{"compound": "(100)-oriented AgCl surface", "system": "top Ag atom (originally bonded to 4 Cl) carrying 2 py (py = pyridine), in-plane supercell area: 1.81 nm2", "method": "r2SCAN+rVV10", "remark": "a state may be metastable; the whole slab distorted, so it may not be the real surface", "Bader charge of the Ag atom [e]": 0.58, "total Bader charge of the ligands [e]": 0.25, "outward displacement of the Ag atom [Å]": 2.30, "length of the Ag atom's shortest bond to the surface [Å]": 2.81, "number of the Ag atom's remaining bonds to the surface": 1}